DFT results

Task: estimate the DFT-HSE06 result for InCu2BTe4 (space group I-4, No. 82).
Answer: calculated energy band gap 1.56 eV

Task: estimate the DFT-r2SCAN result for MgHf2Ni9 (space group P4/mmm) (remark: the magnetic order is undecided).
Answer: largest local moment 0.56 μ_B, magnetisation μ0M 0.10 T, Fermi-level spin polarization magnitude 71 % and ferromagnetic stabilization energy relative to the lowest competing magnetic order 5 meV per magnetic atom

Task: estimate the DFT-r2SCAN result for Mn5Ga6 (space group C2/m).
Answer: net magnetization 0.00 μB/atom

Q: What does DFT-r2SCAN give for Bi3AgS5 (10-1) (space group C2/m, No. 12)?
A: The E_surf is 0.40 J/m².

Task: estimate the DFT-r2SCAN result for Sm3OSF5 (space group Pm).
Answer: self-trapped hole level depth 1.57 eV, self-trapping energy EST of a hole 0.65 eV and energy barrier for small-polaron hopping of holes 0.287 eV

Q: What does r²SCAN+U give for Cr3LiO8 (space group Pnnm, No. 58)?
A: The formation energy per atom is -1.92 eV per atom.

Task: estimate the an optimally tuned hybrid with spin-orbit coupling result for ZnTe (space group F-43m).
Answer: calculated energy band gap 2.32 eV
In experiments on ZnTe (F-43m), the band gap is 2.25 eV (cubic, 300 K).

Task: estimate the r²SCAN+rVV10 result for AlMg2AgTe4 (space group I-42m, No. 121).
Answer: net magnetization 0.00 μB/atom

Q: What does the study of doping limits (r²SCAN, against HSE06's band edges) give for Zn2LiRbO3 (space group P42/mnm, No. 136)?
A: The p-type pinning energy relative to the VBM is 0.77 eV.

Q: What does r²SCAN+rVV10 give for Zn4BeS5 (space group I-4m2)?
A: The formation energy per atom is -1.01 eV per atom.

Task: estimate the DFT-r2SCAN result for Dion–Jacobson Nb3Sr2RbO10.
Answer: r2SCAN-calculated ε_inf 4.19

Task: estimate the DFT-r2SCAN result for the (01-11) surface of RhAuSn2 (space group P-3m1).
Answer: E_vac − EF 4.51 eV

Task: estimate the DFT-r2SCAN result for TiPb3O6 (space group C2/m, No. 12).
Answer: average volume per atom 13.5 A^3/atom

Task: estimate the DFT-r2SCAN result for the (111) surface of Mg3TiNi2 (space group Fd-3m).
Answer: r2SCAN energy change on adsorption of CH4 without dissociation -0.21 eV

Task: estimate the DFT-r2SCAN result for Mg36O (space group P3m1) (no spin).
Answer: average volume per atom 22.2 A^3/atom

Task: estimate the r²SCAN+rVV10 result for WNb15In16O48 (space group P1, No. 1).
Answer: calculated energy band gap 0.24 eV

Task: estimate the HSEsol result for Be7ZnMg8Te16 (space group I-4, No. 82).
Answer: D_calc 4.49 g/cc and energy above the convex hull of competing phases 36 meV atom⁻¹

Task: estimate the DFT-r2SCAN result for Cr2Ti2C3 (001) (space group C2/m, No. 12).
Answer: E_surf 2.26 J/m²

Q: What does DFT-r2SCAN give for Fe4Mn8Y (space group Cm, No. 8)?
A: The average volume per atom is 14.3 A^3/atom.

Q: What does DFT-HSE06 give for AgInSiS4 (space group I-4)?
A: The calculated energy band gap is 2.91 eV.

Q: What does DFT-r2SCAN give for Al12Ca (space group I4/mmm, No. 139)?
A: The rigidity modulus is 32 GPa and the modulus of elasticity is 85 GPa.

Task: estimate the r²SCAN+rVV10 result for Au2BaGeSe4 (space group I222, No. 23).
Answer: formation energy per atom -0.77 eV per atom

Task: estimate the DFT-r2SCAN result for Cu2Hf (space group I4/mmm, No. 139).
Answer: average volume per atom 14.8 A^3/atom

Task: estimate the DFT-r2SCAN result for GaNi3Ce4 (space group Pmm2, No. 25).
Answer: formation energy per atom -0.32 eV per atom

Task: estimate the r²SCAN+rVV10 result for GeMo31S64 (space group P-6m2, No. 187).
Answer: largest local moment 0.27 μ_B, magnetisation μ0M 0.00 T and ferromagnetic stabilization energy relative to the lowest competing magnetic order -5 meV per magnetic atom

Q: What does DFT-HSE06 give for CsLaP2S6 (space group P21/c)?
A: The calculated min. direct gap is 3.96 eV.

Task: estimate the r²SCAN+rVV10 result for Hf15CaO31 (space group P1, No. 1).
Answer: net magnetization 0.00 μB/atom

Task: estimate the DFT-r2SCAN result for AlGaFe6 (space group Cmmm, No. 65).
Answer: formation energy per atom -0.15 eV per atom

Task: estimate the r²SCAN+rVV10 result for Tm2BaTe4 (001) (space group Pnma, No. 62).
Answer: E_surf 0.66 J/m²

Q: What does r²SCAN+rVV10 give for GaZr4C2 (130) (space group Cmcm, No. 63)?
A: The E_surf is 2.02 J/m².

Task: estimate the DFT-HSE06 result for Hg2PbI6 (space group C2/m, No. 12).
Answer: calculated min. direct gap 2.37 eV and calculated fundamental gap including spin–orbit effects 2.05 eV

Q: What does DFT-r2SCAN give for Mo2SbS2 (space group C2/m, No. 12)?
A: The net magnetization is 0.00 μB/atom.